First-principles data

When the (011̄2) LaFe₆Pt₂TlSb₂₄ surface [R3̄] (NSP calculation) is calculated with r²SCAN (remark: may be polar), the surface energy is 0.98 J/m².
When the (100) ordered HgSe₀.₇₅S₀.₂₅ surface [Pmn2₁] is calculated with r²SCAN+rVV10, the surface energy is 0.26 J/m².
When the (100) lanthanum gallium garnet surface [Ia3̄d] is calculated with r²SCAN (remark: may be polar), the surface energy is 1.74 J/m².
We ran r²SCAN+rVV10 on the (112) Cs₄HgCdSn₂ surface [P4₂/m] (remark: may be polar) and found that its surface energy is 0.36 J/m².
When the (102) surface of HgAl2Te4 [I-4] is calculated with r²SCAN+rVV10, the surface energy is 0.51 J/m².
We ran r²SCAN on the (202̄1) W₅B₂C₄ surface [P6₃/mmc] and found that its surface energy is 3.83 J/m².
We ran r²SCAN on the (110) silver metaborate surface [Cc] and found that its surface energy is 0.39 J/m².
When the (100) surface of Y2InSi2 [P4/mbm] is calculated with r²SCAN, the surface energy is 1.02 J/m².
We ran r²SCAN on the (010) MgB₂C₂ surface [Pnnm] (remark: may be polar) and found that its surface energy is 1.82 J/m².
We ran r²SCAN+rVV10 on the (0001) antimony telluride surface [P3̄m1] and found that its surface energy is 0.15 J/m².
We ran PBEsol on the (211) Mo₆IrSi surface [Pm3̄] and found that its surface energy is 3.10 J/m².
When the (112̄2) BaAg₉ surface [P3̄1m] is calculated with r²SCAN, the surface energy is 0.73 J/m².
When the (001) PbSe₄ surface [P1] is calculated with r²SCAN+rVV10, the surface energy is 0.15 J/m².
We ran r²SCAN on the (011) Co₂TiO₆ surface [P2₁/c] and found that its surface energy is 1.35 J/m².
When the (011̄4) Sr₃La₃Bi₂Se₄ surface [P3̄m1] is calculated with r²SCAN+rVV10, the surface energy is 0.57 J/m².
When the (001) surface of (B₃P₄H₁₆)(BF₄) [Cm] is calculated with r²SCAN+rVV10 (remark: may be polar), the surface energy is 0.52 J/m².
When the (110) surface of Tl4SrPbTi2S8 [P2] (another cut) is calculated with r²SCAN+rVV10, the surface energy is 0.34 J/m².
We ran r²SCAN+rVV10 on the (001) C₅H₈ON₂F₄ surface [C2/c] and found that its surface energy is 0.16 J/m².
When the (110) Cd₂InAsS₂ surface [Cmc2₁] is calculated with r²SCAN+rVV10, the surface energy is 0.56 J/m².
When the (111) NiZnAl₄ surface [P4/mmm] (NSP calculation) is calculated with r²SCAN, the surface energy is 1.36 J/m².
We ran r²SCAN+rVV10 on the (110) ordered Cs₂Te₁.₅S₁.₅ surface [P2₁] and found that its surface energy is 0.27 J/m².
When the (10-11) surface of La3Th4N7 [R3] is calculated with r²SCAN, the surface energy is 1.27 J/m².
When the (11-20) surface of KAuTe [P63/mmc] is calculated with r²SCAN, the surface energy is 0.27 J/m².
We ran r²SCAN+rVV10 on the (001) surface of ZnPdO3 [C2/m] and found that its surface energy is 1.40 J/m².
We ran r²SCAN on the (110) BaSrScTaO₆ surface [I4̄] and found that its surface energy is 1.23 J/m².
When the (111) Cd₂Ge₃TeS₅ surface [Cc] is calculated with r²SCAN, the surface energy is 0.22 J/m².
When the (210) surface of Sr2AlNbO6 [Fm-3m] is calculated with r²SCAN, the surface energy is 1.50 J/m².
When the (203) Mo₂Tc surface [P4₂/mmc] is calculated with r²SCAN+rVV10, the surface energy is 3.46 J/m².
We ran r²SCAN+rVV10 on the (102) chalcopyrite magnesium silicon nitride surface and found that its surface energy is 2.57 J/m².
When the (100) KAuH₃ surface [P4/mbm] is calculated with r²SCAN+rVV10, the surface energy is 0.31 J/m².
We ran r²SCAN+rVV10 on the (131) surface of KTlGa2Te3 [P2/m] and found that its surface energy is 0.31 J/m².
We ran r²SCAN on the (100) Li₃MgGeP₃ surface [Cm] (remark: may be polar) and found that its surface energy is 0.60 J/m².